{"formula": "amorphous SiO2 bearing F, in a rearranged configuration", "case": "one impact of a neutral 25 eV Kr atom, incident along the normal, aimed at a point 0.1 Å from the highest Si atom, on a line that passes 0.89 Å from F 0.8 Å above the top and 0.10 Å from Si 0.4 Å below the top, slab at 0 K, depths below the host's highest atom, negative above it", "xc": "r2SCAN molecular dynamics", "remark": "one trajectory, not a mean; a learned potential made the glass", "depth of the incident particle at 1.3 fs [Å]": -4.10, "depth of the incident particle at 9.8 fs [Å]": -3.45, "depth of the incident particle at 18.5 fs [Å]": -2.80, "depth of the incident particle at 27.7 fs [Å]": -2.16, "depth of the incident particle at 39.6 fs [Å]": -1.50, "depth of the incident particle at 50.5 fs [Å]": -1.05}
{"formula": "NF3 adsorbed on bare monoclinic HfO2(001)", "case": "coverage 0.95 per nm², intact", "xc": "r2SCAN+rVV10", "remark": "the surface is metastable, as it has a lower form; at best metastable, as a reacted form is lower in r2SCAN+rVV10", "distortion energy of the surface on adsorption [eV]": 0.05, "deformation energy of the adsorbate [eV]": 0.19, "interaction energy between the distorted adsorbate and distorted surface [eV]": -0.75, "Ec^nl contribution to E_ads [eV]": -0.21, "zero-point vibrational energy difference upon adsorption [eV]": 0.02, "highest adsorbate harmonic frequency [cm^-1]": 1058}